With r²SCAN+D4, harmonic, we obtain for LiGeI3 (P3m1, no. 156) a lowest optical phonon frequency ω_opt(Γ) in r2SCAN (< 0 if imaginary) of 19 cm^-1, a max. phonon frequency at q = 0 (r2SCAN, without NAC) of 347 cm^-1, a lowest cell-doubling phonon frequency (r2SCAN, negative if imaginary) of -5 cm^-1 and a highest frequency in the r²SCAN phonon dispersion of 381 cm^-1.
Calculations on Cs2CrS2F4 (C2/m) with r²SCAN+rVV10 yield a ρ of 3.66 g/cm³, a decomposition energy (negative if stable) of 125 meV/atom and an atomisation energy per atom of 3.99 eV per atom.
Calculations on KAsF4 (C2) with r²SCAN+rVV10 yield an average volume per atom of 16.1 Å^3/atom.
With HSE06, we obtain for K2PdTe2 (Immm, no. 71) a calculated electronic band gap of 0.89 eV.
Calculations on TiVF6 (Fm-3m, no. 225) with PBE0 yield an E_f of -3.52 eV per atom.
With HSE06, we obtain for WMo2S5 (Cm) a calculated electronic band gap of 0.89 eV.
Calculations on Lu3YTeSe5 (P1) with r²SCAN with spin-orbit coupling yield a bandgap computed using r2SCAN with SOC of 1.13 eV.
Calculations on LaAu3S3 (P6322, no. 182) (without spin polarization) with r²SCAN+D4 yield a calculated electronic band gap of 1.08 eV.
Calculations on Li2AgSb (F-43m, no. 216) with PBE yield a magnetic moment per atom of 0.00 μ_B/atom.
With r2SCAN, we obtain for LiV5O8 (Pmna, no. 53) a largest local moment of 1.50 μ_B, a net magnetization of 0.00 T and an energy of the lowest non-ferromagnetic order relative to the ferromagnetic state of -31 meV per magnetic atom.
Calculations on Ti6BiSb (Pm-3, no. 200) with r2SCAN yield a ρ of 7.01 g/cm³, a decomposition energy (negative if stable) of 3 meV/atom, an atomisation energy per atom of 4.43 eV per atom and a density of states at the Fermi energy of 0.58 per eV per atom.
With PBE, we obtain for NaSbO2 (Pca21, no. 29) an E_f of -1.49 eV per atom.